pristine monoclinic HfO2(001), O atom (bonded to O and 2 Hf of the surface) of adsorbed atomic O, adsorbed at an areal density of 0.95/nm²; r2SCAN+rVV10 (remark: the surface is metastable, as it has a lower form); bond length O-O (to the surface) 1.49 Å; shortest bond length O-Hf (to the surface) 2.09 Å; longest bond length O-Hf (to the surface) 2.31 Å; height above the adsorbate-free surface's top heavy atom 0.1 Å